{"formula": "copper(I) azide", "sg": "I4₁/amd", "xc": "r2SCAN+SOC", "remark": "The undoped crystal's own electrons and holes change the coefficient by 10 μV/K or more up to 10¹⁸ per cm³ at 900 K, and the second set's often at heavier doping and lower temperature too. Those values hang on the gap, and on giving electrons and holes the same relaxation time. r2SCAN usually makes a gap too narrow. HSE06 gives these bands a gap of 2.03 eV", "undoped conductivity over relaxation time (600 K) [×10¹⁸ per Ω m s]": 0.00015, "undoped conductivity over relaxation time (900 K) [×10¹⁸ per Ω m s]": 0.011}
{"formula": "AuCd-type MoPt", "case": "Mo 3d level, reference: molybdenum, in space group 229", "xc": "DFT (r2SCAN)", "binding energy from the Fermi level [eV]": 227.86, "binding energy shift [eV]": -0.04, "initial state part of the shift [eV]": 0.17, "screening part of the shift [eV]": -0.20}
{"formula": "Sr4Bi2O", "sg": "P21/m", "case": "holes", "xc": "HSE06+SOC", "highest power factor over relaxation time (with a coefficient of at least 100 microvolt per K, 300 K) [×10¹⁰ W/(m K² s)]": 2.7}
{"formula": "zincblende zinc sulfide", "xc": "DFT (r2SCAN)", "Frohlich coupling (hole)": 1.1, "Frohlich coupling (electron)": 0.55}
{"formula": "ZnIn2Te2Se2", "sg": "C2", "case": "at 600 K", "xc": "r2SCAN+rVV10", "lattice thermal conductivity [W/(m K)]": 1.9, "isotopically pure lattice thermal conductivity [W/(m K)]": 2.0, "lattice thermal conductivity in 100 nm grains [W/(m K)]": 1.4, "lattice thermal diffusivity [mm²/s]": 1.4, "isochoric heat capacity [MJ/(m³ K)]": 1.36, "heat capacity weighted anharmonic linewidth percent of frequency": 2.7}
{"formula": "Cu₂(PO₄)F", "sg": "C2/c", "xc": "DFT (r2SCAN)", "nearest neighbours (P–O) [Å]": 1.53, "nearest neighbours (Cu–O) [Å]": 1.90, "nearest neighbours (Cu–F) [Å]": 1.94}
{"formula": "lead phosphate", "sg": "C2/c", "xc": "DFT (r2SCAN)", "static permittivity": 19.0}
{"formula": "CuAuAl2O4", "sg": "P-6m2", "xc": "r2SCAN+SOC", "remark": "The undoped crystal's own electrons and holes change the coefficient by 10 μV/K or more up to 10¹⁸ per cm³ at 900 K, and the second set's often at heavier doping and lower temperature too. Those values hang on the gap, and on giving electrons and holes the same relaxation time. r2SCAN usually makes a gap too narrow. HSE06 gives these bands a gap of 2.11 eV", "undoped Seebeck coefficient (900 K) [μV/K]": 0}
{"formula": "Cu₂InGaTe₄", "sg": "I4̄", "case": "absolute temperature 300 K", "xc": "r2SCAN+rVV10", "median free path (heat carriers) [nm]": 160, "median speed (heat carriers) [km/s]": 1.9, "median lifetime (heat carriers) [ps]": 77}
{"formula": "CaSe₂", "sg": "I4/mcm", "case": "absolute temperature 600 K", "xc": "DFT (r2SCAN)", "lattice thermal conductivity (a) [W/(m K)]": 1.8, "lattice thermal conductivity (b) [W/(m K)]": 1.8, "lattice thermal conductivity (c) [W/(m K)]": 1.4}
{"formula": "Cu₂CdGeSe₃S", "sg": "Cm", "case": "absolute temperature 300 K", "xc": "DFT (r2SCAN)", "median free path (heat carriers) [nm]": 160, "median speed (heat carriers) [km/s]": 2.2, "median lifetime (heat carriers) [ps]": 66}
{"formula": "cesium tetrachloroaurate", "sg": "C2/c", "case": "p-type carriers", "xc": "r2SCAN+SOC", "Seebeck coefficient at 300 K (doping 1e+18 per cm³) [μV/K]": 714, "Seebeck coefficient at 300 K (doping 1e+19 per cm³) [μV/K]": 516, "Seebeck coefficient at 300 K (doping 1e+20 per cm³) [μV/K]": 319, "Seebeck coefficient at 300 K (doping 1e+21 per cm³) [μV/K]": 132}